DFT results

According to SevenNet-0 (machine-learned potential), intermetallic RuCoPtRh (space group P4mm) has an elastic stiffness constant C44 of 15.27 GPa, a Poisson's ratio (Hill) of 0.389, an isotropic aggregate V_P of 3.842 km s⁻¹, a polycrystalline shear wave velocity of 1.635 km s⁻¹ and an elastic-constant Debye temperature T_D of 226.9 K.
At the GGA-PBE level, intermetallic NiPd (space group P-3m1) (-1.5% uniaxial strain along [1-100]) shows an average lateral strain of 0.543 %.
At the GFN1-xTB (tight binding) level, cobalt platinum silicide (Co3PtSi4) (space group R3) shows an atomic volume of 12.6 Å³ per atom.
According to GGA-PBEsol, Hf1 S2 Se2 Sn1 (space group Cm) (+0.8% biaxial strain in the (001) plane) has an atomic volume of 24.6 Å³ per atom.
At the SCAN level, a freestanding sheet of Ge1 S1 Se1 Sn1 (remark: doubtful: it includes the strain energy of another functional's geometry) shows a formation enthalpy of -0.21 eV/atom.
According to PET-OMAD-S (machine-learned potential), CdHgSeTe (space group P3m1) (remark: without LO-TO splitting) has a top zone-centre optical mode of 172 cm^-1.
At the PBE+D4 level, klockmannite copper(II) selenide (space group P6_3/mmc) (+1% uniaxial strain along [0001]) shows a N(E) within ~0.4 eV of E_F of 0.332 states/eV per atom.
At the GGA-PBE level, Cu1 O6 Sb1 Sr2 (space group Fm-3m) shows a N(E) within ~0.2 eV of E_F of 0.324 states/eV per atom, a largest atomic spin magnetic moment of 0.000 Bohr magnetons and a spin polarization near the Fermi level of -67.80 %.